DFT results

formula & symmetry & case & theory & a [Å] & b lattice parameter [Å] & lattice parameter c [Å] & volumetric mass density [g/cc] & mean nearest-neighbour distance [Å] & shortest Ge nearest-neighbour distance [Å] \\
\hline
B$_{12}$GeC$_{2}$ & Cm, monoclinic & +1.2% uniaxial strain along [001] & DFT-PBEsol & 8.904 & 5.689 & 5.644 & 3.106 & 1.660 & 1.995 \\